Calculated properties

Si(100)-(2×1) slab with one OH at the same end of every dimer in a row and one H at the opposite end, Cl atom (in Cl2Hf; bonded to Hf; one of 2 alike) of the adsorbed product of the step O-H* + O-HfCl3* → (O)2HfCl2* + HCl (earlier: HfCl4 binds at O-H and loses Cl as HCl), coverage 0.85 per nm²
functional: r2SCAN+rVV10
remark: the product may have lower forms
bond length Cl-Hf: 2.33 Å
height above the adsorbate-free surface's top heavy atom: 2.8 Å

a-Al2O3 (7.2 OH/nm²), Cl atom (in Cl3Hf; bonded to Hf, and to Al of the surface) of the adsorbed product of the step O-H* + HfCl4 → O-HfCl3* + HCl, coverage 0.90 per nm²
functional: r2SCAN+rVV10
remark: one small patch, and a learned potential made the glass; the surface is metastable, as it has a lower form; the product may have lower forms
bond length Cl-Hf: 2.63 Å
bond length Cl-Al (to the surface): 2.36 Å
height above the adsorbate-free surface's top heavy atom: 0.3 Å

β-Si3N4(10-10) with 4.5 NH2 and 4.5 NH per nm², Cl atom (in Cl3Hf; bonded to Hf) of the adsorbed product of the step N-H* + HfCl4 → N-HfCl3* + HCl, coverage 0.76 per nm²
functional: r2SCAN+rVV10
remark: the product may have lower forms
bond length Cl-Hf: 2.32 Å
height above the adsorbate-free surface's top heavy atom: 3.2 Å

bare monoclinic HfO2(-111), Cl atom (bonded to Hf) of intact adsorbed HfCl4, coverage 0.76 per nm²
functional: r2SCAN+rVV10
remark: partly dissociated, with a bond stretched by over 18%
bond length Cl-Hf: 2.33 Å
height above the adsorbate-free surface's top heavy atom: 3.5 Å